Task: estimate the G0W0@r2SCAN + r2SCAN+rVV10 relaxation energies result for Hf-site Mo in 1T-hafnium disulphide (remark: less sure for a partly filled d or f shell; a charge may not be stable; a doubtful quasiparticle; not converged with the cell's size; not checked against measurements).
Answer: (2+/+) level relative to the valence band maximum 0.39 eV